Formula  Space group  System  Theory  Result  measured
Zr3Si  P4_2/n, #86  -  r2SCAN+rVV10  density 6.11 g/cm³; energy above competing phases 27 meV/atom; cohesive energy 6.30 eV/atom; states at Fermi level 1.01 per eV per atom  -
KSrMnO4  P212121  -  r2SCAN+U  density 3.86 g/cm³; energy above competing phases -15 meV/atom  -
Cs4CaI6  R-3c, #167  -  r2SCAN+rVV10  density 4.06 g/cm³; energy above competing phases 4 meV/atom; cohesive energy 3.10 eV/atom  -
RbAgSe4  P2_12_12_1, #19  -  r2SCAN+rVV10  density 4.99 g/cm³; energy above competing phases 0 meV/atom; cohesive energy 2.92 eV/atom  -
AgGaTeSe  Cc, #9  -  r2SCAN+rVV10  density 5.86 g/cm³; energy above competing phases 12 meV/atom; cohesive energy 3.25 eV/atom  -
BaYFe2O5  Pmma, #51  -  r2SCAN+U  density 5.91 g/cm³; energy above competing phases 19 meV/atom  -
CdSnSbP  I212121  -  r2SCAN+rVV10  density 5.40 g/cm³; cohesive energy 2.83 eV/atom  -
Sc2ZnN  Cmcm, #63  -  r2SCAN+rVV10  density 4.71 g/cm³; energy above competing phases 58 meV/atom; cohesive energy 5.00 eV/atom; states at Fermi level 0.43 per eV per atom  -
Ag4Hg3Sn2Se9  P1, #1  -  r2SCAN+rVV10  density 6.77 g/cm³; energy above competing phases 26 meV/atom; cohesive energy 2.79 eV/atom  -
Al27P26N  F-43m, #216  -  B3LYP  density 2.32 g/cm³; energy above competing phases 37 meV/atom  -
LiCa7V8O16  C2/m  -  r2SCAN  density 4.42 g/cm³; energy above competing phases 41 meV/atom; cohesive energy 5.78 eV/atom; states at Fermi level 0.36 per eV per atom  -
NdTaO4  C2/c  -  HSE06  density 8.13 g/cm³; energy above competing phases -58 meV/atom  -
CuAsTe  Pnma  -  r2SCAN+rVV10  density 6.06 g/cm³; energy above competing phases -1 meV/atom; cohesive energy 3.28 eV/atom; states at Fermi level 0.18 per eV per atom  -
La15Cu16ScO48  R3, #146  -  r2SCAN+U  density 7.07 g/cm³; energy above competing phases 35 meV/atom  -
MnIn7As8S32  I-4, #82  -  r2SCANh  density 3.28 g/cm³; energy above competing phases 91 meV/atom  -
CdCN2  R-3m  -  r2SCAN+rVV10  density 4.86 g/cm³; energy above competing phases -27 meV/atom; cohesive energy 4.71 eV/atom  -
Ba2InO  Cmcm, #63  -  r2SCAN+rVV10  density 5.86 g/cm³; energy above competing phases 96 meV/atom; cohesive energy 4.10 eV/atom; states at Fermi level 0.31 per eV per atom  -
PbO  P4/nmm, #129  non-spin-polarized  r2SCAN  density 8.74 g/cm³; cohesive energy 4.08 eV/atom  PbO (litharge (tetragonal), P4/nmm): density 9.3 g/cm³; PbO (red, P4/nmm): cohesive energy 3.4214 eV per atom (0 K)
Fe2Rh5Ge  Pbam, #55  -  r2SCAN  density 10.66 g/cm³; energy above competing phases -2 meV/atom; cohesive energy 5.35 eV/atom; states at Fermi level 0.41 per eV per atom  -
Si2Se  Cmcm, #63  -  optB86b-vdW  density 3.27 g/cm³; energy above competing phases 45 meV/atom  -
Ga2SbP  R3m, #160  -  r2SCAN+rVV10  density 5.03 g/cm³; energy above competing phases 90 meV/atom; cohesive energy 3.37 eV/atom  -
Nb40BC28  C2, #5  non-spin-polarized  r2SCAN  density 7.59 g/cm³; cohesive energy 7.53 eV/atom; states at Fermi level 0.376 per eV per atom  -
La3Ag5Zn6  Immm, #71  -  r2SCAN  density 7.79 g/cm³; energy above competing phases 35 meV/atom; cohesive energy 2.78 eV/atom; states at Fermi level 0.49 per eV per atom  -
NdMg2Ag  Fm-3m  -  r2SCAN  density 5.51 g/cm³; energy above competing phases 124 meV/atom; states at Fermi level 0.38 per eV per atom  -